We ran r²SCAN on PbBiGaTe4 (I-4m2) and found that its volume is 34.6 A^3/atom.
When Ti5S8 (C2/m) (+1.2% biaxial strain parallel to (001)) is calculated with PBEsol, the volume is 17.6 A^3/atom.